DFT results

Task: estimate the r2SCAN result for Sr2Ag3Se4 (space group P-3m1).
Answer: net moment 0.00 μB/atom

Task: estimate the HSE06 result for pyrochlore Bi2Sn2O7.
Answer: net moment 0.00 μB/atom

Q: What does r²SCAN+U give for SrMgVO5 (space group P2_12_12_1, no. 19) (remark: the magnetic order is undecided)?
A: The net moment is 0.12 μB/atom.

Task: estimate the HSE06 result for MgS2 (space group Pa-3, no. 205).
Answer: net moment 0.00 μB/atom

Q: What does r²SCAN+rVV10 give for RbIn4As3S2 (space group P-4m2, no. 115)?
A: The net moment is 0.00 μB/atom.

Q: What does r²SCAN+U+rVV10 give for CuPdSi2O6 (space group Pmna)?
A: The net moment is 0.00 μB/atom.

Task: estimate the HSE06 result for rock-salt SrPo.
Answer: net moment 0.00 μB/atom

Task: estimate the r2SCAN result for KCdAlP2 (space group P2/m, no. 10).
Answer: net moment 0.00 μB/atom

Task: estimate the r2SCAN result for Ni2GaO4 (space group Fd-3m, no. 227).
Answer: net moment 0.43 μB/atom

Q: What does r2SCAN give for CdSc2O4 (space group Cmcm, no. 63)?
A: The net moment is 0.00 μB/atom.

Task: estimate the r²SCAN+rVV10 result for Mo2S7 (space group P3m1, no. 156).
Answer: net moment 0.00 μB/atom

Q: What does r2SCAN give for LiLu15Ti7MoO40 (space group P1)?
A: The net moment is 0.00 μB/atom.

Task: estimate the r2SCAN result for Cu2MgSiSe3S (space group Cm, no. 8).
Answer: net moment 0.00 μB/atom

Q: What does r2SCAN give for CeRu2P2 (space group I4/mmm, no. 139) (remark: the magnetic order is undecided)?
A: The net moment is 0.13 μB/atom.

Q: What does r2SCAN give for Gd7Cu16ZnO32 (space group P2, no. 3) (remark: the magnetic order is undecided)?
A: The net moment is 1.00 μB/atom.

Task: estimate the r²SCAN+rVV10 result for Al4B6O15 (space group P2_1, no. 4).
Answer: net moment 0.00 μB/atom

Q: What does r2SCAN give for NdNiSb2 (space group P4/nmm) (remark: 4f moments left out)?
A: The net moment is 0.00 μB/atom.

Task: estimate the r²SCAN+rVV10 result for V2S5 (space group P-3m1, no. 164).
Answer: net moment 0.15 μB/atom

Task: estimate the r²SCANh result for 3R-CuAlO2.
Answer: net moment 0.00 μB/atom

Q: What does r²SCAN+U give for ZnNi3O4 (space group Pm-3m, no. 221)?
A: The net moment is 0.00 μB/atom.

Task: estimate the r2SCAN result for HfMoB4 (space group Immm, no. 71).
Answer: net moment 0.00 μB/atom

Task: estimate the r2SCAN result for Rb2Lu2Ti3O10 (space group Pc).
Answer: net moment 0.00 μB/atom

Q: What does PBEsol give for Ta3W12MoN24 (space group P-31m, no. 162)?
A: The net moment is 0.00 μB/atom.

Q: What does PBEsol give for Ca2GeSiN4 (space group I-4)?
A: The net moment is 0.00 μB/atom.